Simulation summary

ScB5N6 (space group P-6m2, No. 187) (on the lattice of AlB5N6) was studied in r2SCAN+rVV10, where its DOS near EF (about ±0.4 eV) equals 0.074 states/eV per atom.
Mn5C2 (space group C2/c) was studied in PW91, where its DOS near EF (about ±0.4 eV) equals 1.134 states/eV per atom.
Within LAK, ordered Sn0.375Si0.625 (space group Cm, No. 8) (-3.6% uniaxial strain along [100]) (remark: doubtful) is found to have a DOS near EF (about ±0.4 eV) of 0.076 states/eV per atom.
ordered WGe0.2Si1.8 (space group Fmm2, No. 42) (-1.6% uniaxial strain along [010]) was studied in DFT (PBE) (remark: doubtful: the average over energy may be far from the value at the Fermi level itself, and can even change the other way), where its DOS near EF (about ±0.4 eV) equals 0.152 states/eV per atom.